Simulation summary

Calculations on a freestanding 2.23 nm (100) film of cubic TaC (space group #225) (10-atomic-layer film with current flowing along [001] at 300 K) with r²SCAN (remark: not checked against measurements) yield a width-normalised Sharvin conductance GSh/W of 25.8 G₀/nm, a G_ballistic/A of 0.895 ×10¹⁵ S/m², a ratio of ballistic conductance per cross-sectional area to that of the bulk of 0.952 and a conductivity ratio σ/σ_bulk assuming equal, constant relaxation times of 0.866.

With RPBE on rescaled r²SCAN geometries, we obtain for a freestanding 1.12 nm (111) film of cubic OsAl (space group #221) (13-atomic-layer slab, Al termination on both surfaces, 300 K, current ∥ [101̄]) (remark: not checked against measurements) a width-normalized ballistic conductance at ΔEF = -0.2 eV of 11.9 G₀/nm, a width-normalized ballistic conductance at ΔEF = -0.1 eV of 12.1 G₀/nm, a width-normalized ballistic conductance at ΔEF = +0.1 eV of 10.2 G₀/nm and a width-normalized ballistic conductance at ΔEF = +0.2 eV of 10.0 G₀/nm.